Simulation summary

[r²SCAN] orthorhombic TiRuSi (Ima2), 99Ru Mössbauer spectrum: average isomer shift relative to Ru metal = -0.18 mm/s
[r²SCAN] orthorhombic Hf5NbRu6 (Immm), 99Ru Mössbauer spectrum: average isomer shift relative to Ru metal = -0.08 mm/s
[r²SCAN] tetragonal TiW2Ru5B2 (P4/mbm), 99Ru Mössbauer spectrum: average isomer shift relative to Ru metal = -0.11 mm/s
[r²SCAN] tetragonal CaNb2Ru3 (P4/mmm), 99Ru Mössbauer spectrum: average isomer shift relative to Ru metal = -0.03 mm/s
[r²SCAN] Ti3Ru4In (R-3m), 99Ru Mössbauer spectrum: average isomer shift relative to Ru metal = -0.19 mm/s
[r²SCAN] Sc2MnRu5Si2 (P4/mbm), 99Ru Mössbauer spectrum: average isomer shift relative to Ru metal = -0.27 mm/s
[r²SCAN] FeRu4Ir3 (Pmn21), 99Ru Mössbauer spectrum: average isomer shift relative to Ru metal = -0.07 mm/s
[r²SCAN] orthorhombic Ta2Ru3Rh3 (Pmmm), 99Ru Mössbauer spectrum: average isomer shift relative to Ru metal = -0.02 mm/s